Calculated properties

Task: estimate the r²SCAN+rVV10 result for a free-standing (111) film of 6 cation layers cut from polar orthorhombic (Pca21) Hf0.5Zr0.5O2 (polar axis c, Hf and Zr in alternate planes, 1×2 cell, with 2 × (OH⁻ added on the positive face and H⁺ added on the negative face) per 91 Å² cell) (remark: not checked against measurements; sensitive to the arrangement of H).
Answer: electron potential energy in vacuum outside the positive polar surface minus that outside the negative one 0.64 eV and change in ionization potential relative to the bare film (from the bulk VBM, averaged over both surfaces) -0.60 eV

Q: What does r²SCAN+rVV10 give for an unsupported 8-cation-layer (011) slab cleaved from ferroelectric o-HfO2 (Pca21) (ε_biaxial = -1.5%, 1 OH⁻(ads) on P+ and 1 H⁺(ads) on P− per cell of area 36 Å², polar axis ∥ [001]) (remark: not checked against measurements; sensitive to the arrangement of H)?
A: The electron potential energy in vacuum outside the positive polar surface minus that outside the negative one is 0.95 eV.

Task: estimate the PBEsol on r²SCAN+rVV10 geometries result for a free-standing (001) film of 8 cation layers cut from polar orthorhombic (Pca21) ZrO2 (polar axis c, with 2 H2O taken up on each face per 27 Å² cell, faces named by its polarization as cut) (remark: not checked against measurements; the film left that phase as it relaxed, and what it became depends on the search; sensitive to the arrangement of H).
Answer: electron potential energy in vacuum outside the positive polar surface minus that outside the negative one -0.68 eV